| Compound | Symmetry | Case | Method | Remark | Surface energy [J m-2] |
|---|---|---|---|---|---|
| (1 0 0)-oriented CaCoSb$_{2}$ surface | P4/nmm | t$_{film}$ = 8.5 Å | HISS | doubtful: it includes the strain energy of another functional's geometry | 0.5 |
| Ti3GaC | C2/m | (110) surface, 11.8 Å film | DFT-LDA | doubtful: it includes the strain energy of another functional's geometry | 2.8 |
| (1 0 0)-oriented In$_{4}$AlSb$_{5}$ surface | I$\bar{4}$m2 | t$_{film}$ = 6.9 Å | r²SCAN | - | 0.5 |
| (1 0 0)-oriented Ag$_{2}$AlBO$_{4}$ surface | I$\bar{4}$ | t$_{film}$ = 12.0 Å | r2SCAN+rVV10 | - | 1.8 |
| HfPd2Ag | P4/mmm | (110) surface, 4.8 Å film | N12 | doubtful: it includes the strain energy of another functional's geometry | 1.4 |
| (0 0 1)-oriented Au$_{3}$Ag$_{2}$In$_{2}$ surface | P$\bar{1}$ | t$_{film}$ = 6.6 Å | r²SCAN | - | 0.8 |
| (0 1 0)-oriented Mg$_{2}$La$_{3}$Pt$_{2}$AuIn surface | Amm2 | t$_{film}$ = 6.6 Å | GGA-PBEsol | - | 1.2 |
| (1 0 0)-oriented Y$_{6}$SiTe$_{3}$S$_{2}$ surface | C2/m | t$_{film}$ = 10.0 Å | PET-OMat-S (machine-learned potential) | - | 0.9 |
| Y2ZrAs3 | I4/mmm | (100) surface, 8.0 Å film | PET-OMAD-S (machine-learned potential) | - | 1.4 |
| (0 1 0)-oriented Ag$_{3}$Zn$_{3}$Ga$_{2}$ surface | C2/m | t$_{film}$ = 8.5 Å | GGA-PBEsol | - | 1.0 |
| NiAu5 | C2/m | (100) surface, 13.1 Å film | HSE | doubtful: it includes the strain energy of another functional's geometry | 1.0 |
| (1 0 0)-oriented Ti$_{3}$AuAl$_{2}$ surface | Cmmm | t$_{film}$ = 5.8 Å | HSE | doubtful: it includes the strain energy of another functional's geometry | 1.9 |
| (11$\bar{2}$0)-oriented CdZn$_{3}$Se$_{2}$Te$_{2}$ surface | P3m1 | t$_{film}$ = 10.5 Å | GGA-PBEsol | - | 0.2 |
| (1 1 0)-oriented SnAu surface | Pm$\bar{3}$m | t$_{film}$ = 12.3 Å | PET-MAD-S 1.6 (machine-learned potential) | - | 0.4 |
| CuBSSe | Cc | (010) surface, 10.8 Å film | PBEsol+D3(BJ) | doubtful: it includes the strain energy of another functional's geometry | 0.9 |
| (11$\bar{2}$0)-oriented TaW$_{4}$Mo surface | P$\bar{3}$m1 | t$_{film}$ = 11.2 Å | MS0 | doubtful: it includes the strain energy of another functional's geometry | 3.4 |
| (1 0 0)-oriented Zr$_{2}$Te surface | C2/m | t$_{film}$ = 22.8 Å | r2SCAN+D3(BJ) | - | 1.1 |
| (1 1 0)-oriented ZrAuGa surface | F$\bar{4}$3m | t$_{film}$ = 13.2 Å | r2SCAN+SOC | doubtful: it includes the strain energy of another functional's geometry | 1.9 |
| (1 1 0)-oriented Ni$_{3}$In$_{4}$ surface | C2/m | t$_{film}$ = 7.8 Å | HISS | doubtful: it includes the strain energy of another functional's geometry | 1.2 |
| (1 1 0)-oriented Mn$_{2}$FeGe surface | F$\bar{4}$3m | t$_{film}$ = 4.0 Å | WC | doubtful: it includes the strain energy of another functional's geometry | 2.5 |
| V2Ir3Zn | P4/mmm | (110) surface, 7.9 Å film | r2SCAN+SOC | - | 2.8 |
| (1 1 0)-oriented MoCu surface | P4/mmm | t$_{film}$ = 7.2 Å | optB86b-vdW | doubtful: it includes the strain energy of another functional's geometry | 2.4 |
| (11$\bar{2}$0)-oriented LiSnBr$_{3}$ surface | R3c | t$_{film}$ = 14.4 Å | BEEF-vdW | doubtful: it includes the strain energy of another functional's geometry | 0.2 |
| Al2MnWO8 | Cmmm | (100) surface, 9.3 Å film | HISS | doubtful: it includes the strain energy of another functional's geometry | 2.1 |